Simulation summary

Q: What does r²SCAN give for the V_In⁰ defect in monoclinic Mg₂CuInSe₄ (space group Cm) (32-atom supercell) (remark: doubtful: the moment doesn't fit the electron count, so bands are partly filled on this k-mesh)?
A: The net spin magnetisation per cell is 1.143 μB and the highest spin magnetic moment among all atomic sites is 0.169 μB.